crystal  space group  case  theory  remark  result  expt.
wurtzite ZnO  P63mc  Bi on Zn's site  HSE06 + a hydrogenic model with r2SCAN's band mass  spin-orbit coupling matters here, and is left out; the host's gap may be too narrow  transition level above valence band (+1/0) 2.51 eV; transition level below conduction band (+1/0) 0.03 eV  -
Hf adatom defect in free-standing monolayer WS2 (2H phase)  -  -  HSE06  such values missed their lab check  transition level above valence band (+2/+1) -0.07 eV; transition level below conduction band (+2/+1) 2.44 eV; transition level relative to the vacuum level (+2/+1) -6.19 eV  -
zinc-blende AlP  F-43m  C on Al's site  HSE06  a lower state may be missing; a charge may not be stable; this method missed its lab check  transition level above valence band (0/-1) 2.22 eV; transition level below conduction band (0/-1) 0.06 eV  -
N on S's site in free-standing monolayer 1T-PtS2  -  -  HSE06  such values missed their lab check  transition level above valence band (+1/0) -0.15 eV; transition level below conduction band (+1/0) 2.84 eV; transition level relative to the vacuum level (+1/0) -7.17 eV; transition level above valence band (0/-1) 2.24 eV; transition level below conduction band (0/-1) 0.45 eV; transition level relative to the vacuum level (0/-1) -4.78 eV  -
HfZrO4 (hafnium zirconate)  Pc, no. 7  nearest-neighbor V(O)–F(O) pair, ordered alloy, lowest-energy configuration for each charge state  DD-r2SCAN  not checked against measurements  transition level above valence band (+1/0) 5.35 eV; pressure coefficient of the transition level's height above the valence band (+1/0) 9 meV/GPa; pressure coefficient of the transition level's depth below the conduction band (+1/0) 5 meV/GPa  -
elemental silicon-I  -  Ir(i) center, total spin moment of 0 μB in the +1 charge state and 1 μB in the 0 charge state  r²SCAN  the spin is unsure; this method missed its lab check  transition level above valence band (+1/0) 0.09 eV; transition level below conduction band (+1/0) 0.68 eV  Si (Fd-3m): defect level below the conduction band = 0.16 eV (for Ir, donor, interstitial, tentative assignment)
N dopant at the O site of amorphous In-Zn-O with cation ratio In:Zn = 1:3  -  at an O site with original Zn–O bonds of 1.99 and 2.02 Å and In–O bonds of 2.13 and 2.30 Å  HSE06  a learned potential made the glass; not checked against measurements, and a related check on crystals missed; one site in one model  transition level above valence band (+1/-1) 0.99 eV  -
vacancy of B beside a vacancy of N in free-standing monolayer h-BN  -  -  HSE06  an unsure charge correction; such values missed their lab check  transition level above valence band (-1/-2) 6.33 eV; transition level relative to the vacuum level (-1/-2) -0.23 eV  -
molybdenite (moly disulfide)  P6_3/mmc, no. 194  Ta(i) center  r2SCAN+rVV10 with HSE06 band edges  a lower state may be missing; spin-orbit coupling matters here, and is left out; less sure for a partly filled d or f shell  transition level above valence band (+2/+1) 0.96 eV; transition level below conduction band (+2/+1) 0.52 eV  -
bixbyite diindium trioxide  -  Mo(In) center, substitutional on Wyckoff letter d (multiplicity 24), surrounded by 6 oxygen atoms averaging 2.19 Å away  G0W0@r2SCAN + r2SCAN relaxation energies  a lower state may be missing; less sure for a partly filled d or f shell; the host's gap may be too narrow; not converged with the cell's size; not checked against measurements  transition level above valence band (+3/+2) 1.71 eV  -
freestanding buckled arsenene monolayer with one adsorbed Au atom  -  -  r2SCAN+rVV10  such values missed their lab check  transition level above valence band (+1/0) 0.44 eV; transition level below conduction band (+1/0) 1.48 eV; transition level relative to the vacuum level (+1/0) -5.23 eV; transition level above valence band (0/-1) 1.50 eV; transition level below conduction band (0/-1) 0.42 eV; transition level relative to the vacuum level (0/-1) -4.17 eV  -
Hf adatom defect in free-standing monolayer MoTe2 (2H phase)  -  -  rev-vdW-DF2  the same atoms are lower as another defect; such values missed their lab check  transition level above valence band (+1/0) 0.63 eV; transition level below conduction band (+1/0) 0.48 eV; transition level relative to the vacuum level (+1/0) -4.45 eV; transition level above valence band (0/-1) 1.28 eV; transition level below conduction band (0/-1) -0.18 eV; transition level relative to the vacuum level (0/-1) -3.80 eV  -
ferroelectric LiNbO3  R3c  Ce on Li's site  G0W0@r2SCAN + r2SCAN relaxation energies  less sure for a partly filled d or f shell; the host's gap is unsure; a doubtful quasiparticle; not converged with the cell's size; not checked against measurements  transition level above valence band (+3/+2) 3.11 eV  -
zinc-blende indium monoantimonide  F-43m, no. 216  Ti(i) center  r2SCAN+rVV10 with HSE06 band edges  an unsure finite-size correction; a lower state may be missing; spin-orbit coupling matters here, and is left out; less sure for a partly filled d or f shell; a charge may not be stable; this method missed its lab check  transition level above valence band (+3/+2) 0.00 eV; transition level below conduction band (+3/+2) 0.36 eV; transition level above valence band (+2/+1) 0.22 eV; transition level below conduction band (+2/+1) 0.14 eV  -
Al7BN8  Cm, no. 8  Na(B) center, alloy with an ordered atomic arrangement  r2SCAN with HSE06 band edges + a polaron self-interaction correction  the host's gap may be too narrow  transition level above valence band (-1/-2) 1.72 eV; transition level below conduction band (-1/-2) 3.37 eV  -
α-GeTe  R3m  Zr on Ge's site  r2SCAN+rVV10 with HSE06 band edges  not converged with the cell's size; spin-orbit coupling matters here, and is left out; less sure for a partly filled d or f shell; may be too deep; a charge may not be stable; only probably shallow; this method missed its lab check  transition level above valence band (+1/0) 0.64 eV; transition level below conduction band (+1/0) 0.08 eV  -
Sb on Sn's site in free-standing monolayer SnO  -  -  r2SCAN+rVV10  such values missed their lab check  transition level above valence band (-1/-2) 3.16 eV; transition level below conduction band (-1/-2) 0.26 eV; transition level relative to the vacuum level (-1/-2) -2.69 eV; transition level above valence band (+1/-1) 2.26 eV; transition level below conduction band (+1/-1) 1.16 eV; transition level relative to the vacuum level (+1/-1) -3.59 eV  -
substitutional C on the Cl site in freestanding BiOCl monolayer  -  -  HSE06  the same atoms are lower as another defect; such values missed their lab check  transition level above valence band (+2/-2) 2.90 eV; transition level below conduction band (+2/-2) 0.87 eV; transition level relative to the vacuum level (+2/-2) -5.28 eV  -
single Sn atom adsorbed on free-standing puckered SnSe monolayer  -  -  HSE06  a charge is only barely stable; such values missed their lab check  transition level above valence band (+2/+1) 0.69 eV; transition level below conduction band (+2/+1) 0.91 eV; transition level relative to the vacuum level (+2/+1) -4.09 eV; transition level above valence band (+1/0) 0.71 eV; transition level below conduction band (+1/0) 0.89 eV; transition level relative to the vacuum level (+1/0) -4.06 eV  -
beta-trisilicon tetranitride  -  Au(i) center, total spin moment of 1 μB in the 0 charge state and 0 μB in the -1 charge state  DD-r2SCAN  -  transition level above valence band (0/-1) 4.11 eV; transition level below conduction band (0/-1) 2.84 eV  -
Si_Mo in free-standing monolayer 2H-MoSe2  -  -  HSE06  such values missed their lab check  transition level above valence band (0/-1) 1.11 eV; transition level below conduction band (0/-1) 0.86 eV; transition level relative to the vacuum level (0/-1) -4.61 eV  -
an extra Pb atom in fluorosilicate glass (SiOF) with 7% F  -  mean over cells' lowest sites  r2SCAN+rVV10 on r2SCAN geometries  not checked against measurements; the glass is a bond-switching model  transition level above valence band (+2/+1) 2.43 eV; transition level above valence band (+1/0) 4.29 eV  -
interstitially incorporated In in H-containing amorphous SiOCN (11% H)  -  cell average, taking the minimum-energy configuration from each cell  r²SCAN  not checked against measurements; the glass is a bond-switching model; charge or spin leaves the guest in some cells; inside a band  transition level above valence band (+3/+2) -0.93 eV; transition level above valence band (+2/+1) -0.49 eV  -
diamond (carbon)  -  Re(C) center  DD-RSH-CAM  spin-orbit coupling matters here, and is left out; less sure for a partly filled d or f shell  transition level above valence band (+1/0) 1.71 eV; transition level below conduction band (+1/0) 3.85 eV  -